aqueous-phase scission of the germanium–oxygen bond in Ge(OH)3-OGeH3 (a molecular model for GeO2) by the F⁻ ion, associative pathway, 3 additional explicit waters, etchant concentration 1 mol/L; ωB97M-V/SMD//B3LYP-D4 (remark: this method missed its lab check); gas-phase electronic energy term in the Gibbs free energy barrier ΔG‡ at 25 °C -60.8 kJ mol⁻¹; implicit-solvent correction to the activation free energy at 25 °C 64.2 kJ mol⁻¹; ZPE contribution to ΔG‡ at 25 °C 3.2 kJ mol⁻¹; thermal correction to ΔH‡ at 25 °C (ZPE not included) -7.6 kJ mol⁻¹; activation entropy term −TΔS‡ at 25 °C 74.3 kJ mol⁻¹
amorphous SiO2 with a surface Si-CH3 density of 4.1 nm⁻², etch step (*O)3Si(CH3) + HCl(g) → (*O)2SiCl(CH3) + *OH (HCl breaking the Si-O back bond), Si center with bond distances of 1.62, 1.64 and 1.67 Å to O and 1.85 Å to C before reaction, 1.62 Å bond cleaved, 1.45 nm² simulation cell; r²SCAN+rVV10 (remark: one patch of a glass that a learned potential made; one site of one small amorphous model; the saddle covers only part of the step); ΔZPE‡ (relative to the adsorbed state) 0.06 eV; ZPE correction to ETS (referenced to the separated reactants) 0.11 eV
adsorbed BH on the (10-15) surface of ruthenium, simulation cell of 1.35 nm² in the surface plane; r²SCAN+rVV10//rev-vdW-DF2 (remark: the surface itself rearranges); average formation energy per adsorbate at a coverage of 20.7 nm⁻², relative to gas-phase BH3 and H2 -1.82 eV; average formation energy per adsorbate at a coverage of 21.4 nm⁻², relative to gas-phase BH3 and H2 -1.78 eV; average formation energy per adsorbate at a coverage of 23.6 nm⁻², relative to gas-phase BH3 and H2 -1.62 eV
tetragonal TiAlN2 (space group I41/amd), ruthenium-on-aluminum substitution, ordered alloy; optB86b-vdW on r²SCAN geometries (remark: not checked against measurements); E_sol(Ru), μ_Ru = E_bulk(Ru), μ_Al = E_bulk(Al) 3.12 eV
CH2CCHC(CH2)O* + O* -> CH2C(O)CHCCH* + OH* on Mo (110); harmonic transition-state theory on r²SCAN+rVV10//rev-vdW-DF2 (remark: the same calculation in rev-vdW-DF2 missed its lab check on barriers); base-10 logarithm of the per-site reverse rate constant in s⁻¹ at 300 °C and unit coverages 6.6
decomposition of adsorbed Al(acac)I into adsorbed AlI and adsorbed acetylacetonate on Al3Sc(111) with Al/Sc termination, acac: acetylacetonate; optB88-vdW//rev-vdW-DF2 (remark: the same calculation in rev-vdW-DF2 missed its lab check; DFT didn't follow the whole path); activation energy (Ea) relative to the adsorbed reactant state 0.97 eV
InGaZnO4 (space group P2/m), W on In's site next to a vacancy of Zn, Ga and Zn ordered in rows, charge +2, spin 1/2, on the In site with 6 O at a mean 2.19 Å, about C1 symmetry, nucleus: Ga with 4 O at 1.85 to 1.88 Å, 2.54 Å from the atom with the most spin; DD-PBE0 on HSE06 geometries (remark: not fully relaxed; the isotropic part lacks core polarization); isotropic hf interaction constant a of ⁶⁹Ga -48.9 MHz; ⁶⁹Ga anisotropic hyperfine parameter b (A∥ = a + 2b) 0.76 MHz
AlN, oxygen-on-nitrogen substitution, charge 0, spin 1/2, about Cs symmetry, nucleus: Al with 1 O at 1.85 Å and 3 N at 1.86 to 1.89 Å, 3.21 Å from the atom with the most spin; HSE06 (remark: this charge is never the stable one; the isotropic part lacks core polarization); isotropic hyperfine parameter a for ²⁷Al 24.3 MHz; ²⁷Al dipolar hyperfine coupling b (A∥ = a_iso + 2b) 1.68 MHz
benzaldehyde adsorbed on hydroxylated monoclinic HfO2(-111), with 2.3 terminal OH and 2.3 bridging OH per nm², 0.76 intact molecules per nm²; RPBE-D3//r²SCAN+rVV10 (remark: not checked against measurements); ΔE_ads (negative means binding) -1.12 eV
N3≡Ga• dangling bond near the HfO2/GaN(0001) interface, 0.7 Å into the GaN from interface 1, the Ga face, (0001), of GaN against HfO2, total charge 0, reaction: Ga• + H2 → Ga-H + H; r²SCAN+rVV10 (remark: one path at one site in one model; the released atom ends up bonded, not free; a doubtful saddle; no saddle lies above both ends; not checked against measurements); activation barrier in the forward direction 0.81 eV
Y,Ta-codoped polar orthorhombic HfO2 (Pca2₁) with 12.5% Y and 12.5% Ta on the cation sites, σ = 0, Hf24Y4Ta4O64 SQS (one configuration), monodomain, direction 1 = longest axis, direction 3 = +P defined from the fluorite structure; r²SCAN+rVV10 (remark: not checked against measurements); piezoelectric strain coefficient d33 -2.5 pm/V; piezoelectric strain coefficient d31 -3.4 pm/V; piezoelectric strain coefficient d32 -1.7 pm/V; piezoelectric strain coefficient d15 -2.9 pm/V; piezoelectric strain coefficient d24 7.6 pm/V; thin-film piezoelectric coefficient d33,f along c, substrate-clamped -4.11 pm/V
GaP, silicon-on-phosphorus substitution; r²SCAN; silicon Bader net charge at a total defect charge of 0 -0.18 e; silicon Bader net charge at a total defect charge of -1 -0.18 e
Pt(MeCp)Me3 adsorbed on bare monoclinic ZrO2(-111), 0.75 intact molecules per nm²; HSE06-D3//r²SCAN+rVV10 (remark: not checked against measurements); ΔE_ads (negative means binding) -1.31 eV
amorphous Si2N2O, reaction Si-O + H2O → Si-OH + H-O of one molecule with one Si-O bond, at one 1.63 Å bond picked for a low transition state, with the attacked Si bonded to 3 O and 1 N, and the leaving O to 2 Si at an angle of 120° to the bond, in the product; r²SCAN+rVV10 (remark: a learned potential made the glass; the attacked bond doesn't fully break); net Bader charge of the silicon atom under attack 3.22 e; Bader charge on the leaving O atom -1.57 e; Bader effective charge of the O atom originating from the molecule -1.42 e; partial charge (Bader) on the transferred H 0.68 e
gaseous RhCp(C2H4)2⁺, doublet, cation of: (cyclopentadienyl)bis(ethylene)rhodium; ωB97X-D3(BJ); shortest centre–ligand Rh–C bond distance 2.175 Å; max. central atom-ligand distance d(Rh-C) 2.270 Å; C2H4-Rh-C2H4 angle 96 degrees; smallest C2H4-Rh-Cp angle 130 degrees; largest C2H4-Rh-Cp angle 131 degrees
unsupported (010) nanosheet comprising 6 cationic layers of m-Hf0.5Zr0.5O2 (P21/c), hafnium and zirconium occupying alternate planes, 2 H2O added to each face of the 27 Å² cell; HSE06 on r²SCAN+rVV10 geometries (remark: not checked against measurements; sensitive to the arrangement of H; the k-mesh can miss a band edge); electron affinity measured from the bulk EC to the mean of the two surface vacuum levels 1.38 eV